Computed values

According to LAK on r2SCAN geometries, a Ga atom (bonded to 4 O; 3.96 Å from the defect) at an O vacancy (charge +2; the missing O was bonded to 3 Ga; nearest metals Ga at 1.7 Å, Ga at 2.0 Å, Ga at 2.8 Å, Ga at 3.3 Å and Ga at 3.3 Å) in amorphous Ga2O3 (remark: such values missed their lab check; a learned potential made the glass; includes a lasting rearrangement of the glass; the sign means little, as η is near 1) has a quadrupole coupling C_Q of ⁷¹Ga of 16.3 MHz.